{"formula": "AlPt2V", "sg": "P4/mmm", "xc": "r²SCAN", "Fermi-level DOS projected onto Pt 5d orbitals (per eV per Pt atom)": 0.23, "Fermi-level DOS projected onto V 3d orbitals (per eV per V atom)": 0.61, "Fermi-level DOS projected onto Al 3p orbitals (per eV per Al atom)": 0.11}